Calculated properties

PBEsol gives Pb at the Ga position (site 1 of 2) in Ga2Ge3N8Zn3 (space group Cmm2, #35) (substitution level 1/4) a DOS near E_F (about ±0.4 eV) of 0.092 states/eV per atom.

vdW-DF-cx gives Cd at the Zn position in Ir3W2Zn (space group P4/mmm, #123) (substitution level 1/4) a DOS near E_F (about ±0.4 eV) of 0.497 states/eV per atom.

HSE06 gives Ni at the Pd position (12-fold site) in La3Pd5Si (space group C2/m, #12) (substitution level 1/20) a DOS near E_F (about ±0.4 eV) of 0.404 states/eV per atom.

r2SCAN gives a neutral Sc vacancy (site 3 of 3) in N4Sc5 (space group R-3m, #166) (supercell of 36 atoms) a DOS near E_F (about ±0.4 eV) of 0.174 states/eV per atom.

TM predicts that TaNbSi2P2 (space group P4mm) has a DOS near E_F (about ±0.4 eV) of 0.236 states/eV per atom.

optPBE-vdW predicts that Ag2AlCu (space group P4mm, #99) has a DOS near E_F (about ±0.4 eV) of 0.254 states/eV per atom.

HSE06 predicts that Al substituting for Si (5-fold site) in GdCoSi3 (space group I4mm) (1 in 15) has a DOS near E_F (about ±0.4 eV) of 0.243 states/eV per atom, a spin polarization ratio near the Fermi energy of 2.00 %, a total magnetic moment per cell of 34.92 μ_B and a highest spin moment of any atom of 7.074 μ_B.

HSEsol predicts that Y at the Pt position in Al3Pt2 (space group P-3m1, #164) (substitution level 1/12) has a DOS near E_F (about ±0.4 eV) of 0.143 states/eV per atom.

vdW-DF2 gives Au3Cu8 (space group C2/m) a DOS near E_F (about ±0.4 eV) of 0.287 states/eV per atom.

rVV10 predicts that S8Ta2VW (space group P3m1, #156) has a DOS near E_F (about ±0.4 eV) of 0.447 states/eV per atom, a spin polarization ratio near the Fermi energy of -11.11 % and a highest spin moment of any atom of 0.860 μ_B.

GFN1-xTB (tight binding) predicts that C2GeSi7 (space group Cm, #8) has a DOS near E_F (about ±0.4 eV) of 0.090 states/eV per atom.

BEEF-vdW predicts that Li substituting for Pt in Pt2CuAl (space group P4/mmm) (1 in 16) has a DOS near E_F (about ±0.4 eV) of 0.218 states/eV per atom.

HSE03 gives Ga at the Al position (site 1 of 3) in Al3NiPt2 (space group P-4m2, #115) (substitution level 1/12) a DOS near E_F (about ±0.4 eV) of 0.392 states/eV per atom.

r²SCAN+SOC predicts that SrMg2Ag9 (space group R-3m) has a DOS near E_F (about ±0.4 eV) of 0.317 states/eV per atom.

r2SCAN predicts that S substituting for As (site 1 of 2) in In4NAs3 (space group Amm2) (1 in 12) has a DOS near E_F (about ±0.4 eV) of 0.092 states/eV per atom.

PBEsol predicts that NiPtRu6W4 (space group P1, #1) has a DOS near E_F (about ±0.4 eV) of 0.997 states/eV per atom and an E_mix (ref. W2Ru3Ni and W2Ru3Pt, both Cm) of -0.846 meV per atom.

r2SCAN gives SrHg3 (space group P63/mmc) a DOS near E_F (about ±0.4 eV) of 0.476 states/eV per atom.

PBEsol predicts that Ni at the Cu position in Cu4PtTa (space group F-43m, #216) (substitution level 1/16) has a DOS near E_F (about ±0.4 eV) of 0.469 states/eV per atom.

PBEsol gives a neutral Sn-on-In antisite (site 1 of 4) in In9Sn2Bi (space group P4/mmm) (24-atom cell) a DOS near E_F (about ±0.4 eV) of 0.503 states/eV per atom.

MS-PBEl predicts that Al8Rh2Ti (space group Immm, #71) has a DOS near E_F (about ±0.4 eV) of 0.348 states/eV per atom.

r2SCAN predicts that a neutral O vacancy (site 4 of 4) in Mn3O8Te (space group P2, #3) (supercell of 24 atoms) (remark: doubtful: the cell's symmetry or starting geometry may have kept it from a lower structure) has a DOS near E_F (about ±0.4 eV) of 0.188 states/eV per atom, a spin polarization ratio near the Fermi energy of 66.34 %, a total magnetic moment per cell of 20.01 μ_B and a highest spin moment of any atom of 3.445 μ_B.

r²SCAN+rVV10 gives Mg substituting for Fe in Heusler FeCo2Ge (space group Fm-3m) (1 in 8) a DOS near E_F (about ±0.4 eV) of 0.188 states/eV per atom, a spin polarization ratio near the Fermi energy of 69.30 %, a total magnetic moment per cell of 42 μ_B and a highest spin moment of any atom of 3.087 μ_B.

r²SCAN+SOC gives a neutral N vacancy (site 3 of 3) in Hf5N5Ti (space group C2/m, #12) (supercell of 33 atoms) a DOS near E_F (about ±0.4 eV) of 0.408 states/eV per atom.

r²SCAN+D4 predicts that a neutral La vacancy (18-fold site) in Ag5La3Zn6 (space group C2/m, #12) (supercell of 28 atoms) has a DOS near E_F (about ±0.4 eV) of 0.523 states/eV per atom.